Computed values

We ran r²SCAN on the (100) surface plane of Au7CuAl2 intermetallic (space group I4/mmm) (thickness t = 4.1 Å) (remark: doubtful) and found that its E_vac − E_F is 4.77 eV.
We ran HISS on the (11-20) surface of BaMg2Ag2Ga2 (space group R-3m) (11.3 Å film) and found that its E_vac − E_F is 3.71 eV.
We ran r²SCAN on the (010) surface of RuCo5Al6 (space group Cmmm) (6.0 Å film) and found that its E_vac − E_F is 4.82 eV.
When the (11-20) surface plane of HfZr2TiN4 (hafnium zirconium titanium nitride) (space group P-6m2) (thickness t = 6.2 Å) is calculated with PBEsol, the E_vac − E_F is 3.74 eV.
When the (100) surface of Ba4Sr2Ca3 (space group C2/m) (9.4 Å film) is calculated with optB88-vdW, the E_vac − E_F is 2.39 eV.
We ran HSE06 on chlorine at the sulfur position (Cl_S) (site 1 of 3) in a sheet of WTaS3Se (sublattice concentration 1/18) (remark: doubtful) and found that its E_vac − E_F is 5.66 eV.
When a (110)-oriented slab of TaPt5 intermetallic (slab thickness ca. 14 Å, Miller indices {311} in the underlying cubic lattice, Pd substitution at the outermost Pt positions) is calculated with PBEsol, the E_vac − E_F is 4.94 eV.
We ran vdW-DF-cx on the (100) surface plane of PdAu2Sn6 intermetallic (space group C2/m) (thickness t = 5.0 Å) and found that its E_vac − E_F is 4.25 eV.
When the (110) surface plane of MgCoZn12 intermetallic (space group C2/m) (thickness t = 11.7 Å) is calculated with PBEsol, the E_vac − E_F is 4.38 eV.
We ran SCAN+rVV10 on the (110) surface plane of Pd2Au2Ag3 intermetallic (space group C2/m) (thickness t = 3.7 Å) (remark: doubtful) and found that its E_vac − E_F is 4.80 eV.
We ran r²SCAN+rVV10 on the (10-10) surface plane of La3CrAl3Ge2 (lanthanum chromium aluminum germanide) (space group P-62m) (thickness t = 6.2 Å) and found that its E_vac − E_F is 2.78 eV.
When the (110) surface of ZrPtCuAl (space group F-43m) (8.9 Å film) is calculated with r²SCAN, the E_vac − E_F is 4.02 eV.
When the (100) surface plane of Hf5TiN5 (hafnium titanium nitride) (space group C2/m) (thickness t = 9.4 Å) is calculated with HSEsol, the E_vac − E_F is 3.35 eV.
We ran vdW-DF-cx on the (110) surface plane of Ca3Mg4 intermetallic (space group I4/mmm) (thickness t = 7.9 Å) and found that its E_vac − E_F is 2.17 eV.
When the (100) surface plane of ErCo2Ge2 (erbium cobalt germanide) (space group I4/mmm) (thickness t = 7.8 Å) is calculated with PBEsol, the E_vac − E_F is 4.16 eV.
We ran r²SCAN+D3(BJ) on a two-dimensional (2D) nanosheet of HfTaSe (hafnium tantalum selenide) (space group P4/nmm) (1 ML) and found that its E_vac − E_F is 4.02 eV.